First-principles data

GFN1-xTB (tight binding) gives Si3C2Ge [No. 8] an average DOS within approximately ±0.4 eV of the Fermi level of 0.175 states/eV per atom.
PBE+D3(BJ) predicts that BiTaC2 [No. 156] has an average DOS within approximately ±0.4 eV of the Fermi level of 0.337 states/eV per atom.
RPBE gives cobalt(II) selenide [No. 63] (biaxially strained by +2% in the (001) plane) an average DOS within approximately ±0.4 eV of the Fermi level of 0.900 states/eV per atom and a largest local magnetic moment (spin contribution) of 1.040 μ_B.
DFT (LDA) gives Ag6Cu6Sn3Sb [Pmm2] an average DOS within approximately ±0.4 eV of the Fermi level of 0.255 states/eV per atom.